{"compound": "MoZn₆", "space_group": "Fm-3m", "method": "r²SCAN", "absorption cross section per unit volume of a small sphere in water from 400 to 700 nm [μm²/μm³]": 8.0, "absorption cross section per unit volume of a small sphere in water from 700 to 1350 nm [μm²/μm³]": 4.2}
{"compound": "BiInS2", "space_group": "P2", "method": "r2SCAN+rVV10", "average Bi Bader charge [e]": 0.53, "average In Bader charge [e]": 1.43, "average S Bader charge [e]": -0.98}
{"compound": "Ta₆VW", "space_group": "Cmmm", "method": "r²SCAN", "magnitude of the spin contribution to the vanadium magnetic moment in the presence of SOC [μB]": 1.57}
{"compound": "CaRh2Si2", "space_group": "I4/mmm", "method": "r²SCAN", "average Ca Bader charge [e]": 1.41, "average Rh Bader charge [e]": -1.04, "average Si Bader charge [e]": 0.33}